Simulation summary

HSE06 (partly with r2SCAN force constants) + T-matrix and Boltzmann transport gives rhenium substituting for aluminum in corundum (Al2O3) (q = +1, S = 3/2, without phonon–carrier scattering, n_def = 1×10²⁰ cm⁻³) (remark: the same calculation in r2SCAN missed its lab check on dopants that give free carriers; the defect's scattering is probably a little low; leaves out scattering by the defect's spin or reorientation; may not be converged in the phonon mesh) a κ_L (⊥ c, 300 K) of 24.4 W/mK and a c-axis lattice thermal conductivity κ_L at 300 K of 25.4 W/mK.
HSE06 (partly with r2SCAN force constants) + T-matrix and Boltzmann transport gives fluorine substituting for oxygen in monoclinic Ga2O3 (threefold-coordinated O site with two octahedral Ga neighbors, charge state +1, free-carrier scattering neglected, defect concentration 1×10²⁰ cm⁻³, directionally averaged) (remark: the same calculation in r2SCAN missed its lab check on dopants that give free carriers) a phonon thermal conductivity at 300 K with the defect's mass mismatch but unchanged force constants of 16.2 W/mK.
r2SCAN + T-matrix and Boltzmann transport gives iron substituting for silicon in 3C-SiC (space group F-43m, No. 216) (charge state -1, 5 unpaired electrons, free-carrier scattering neglected) (remark: this method missed its lab check on dopants that give free carriers; the defect's scattering is probably a little low; leaves out scattering by the defect's spin or reorientation; may not be converged in the phonon mesh) a 300 K lattice thermal conductivity at a defect density of 1E17 cm-3 of 504 W/mK, a κ_ph (T = 300 K, n_def = 1 × 10¹⁸ cm⁻³) of 493 W/mK, a lattice heat conductivity for 1 × 10¹⁹ defects per cubic centimeter at 300 K of 424 W/mK, a lattice thermal conductivity κ_L (300 K, 1e20 defects/cm³) of 264 W/mK and a κ_L at 300 K with 1 × 10²¹ defects/cm³ of 129 W/mK.
HSE06 (partly with r2SCAN force constants) + T-matrix and Boltzmann transport gives tellurium on a lattice site in diamond cubic Si (space group Fd-3m, No. 227) (charge state +2, free-carrier scattering neglected) (remark: the same calculation in r2SCAN missed its lab check on dopants that give free carriers) a 300 K lattice thermal conductivity at a defect density of 1E17 cm-3 of 173 W/mK, a κ_ph (T = 300 K, n_def = 1 × 10¹⁸ cm⁻³) of 166 W/mK, a lattice heat conductivity for 1 × 10¹⁹ defects per cubic centimeter at 300 K of 136 W/mK and a lattice thermal conductivity κ_L (300 K, 1e20 defects/cm³) of 72.6 W/mK.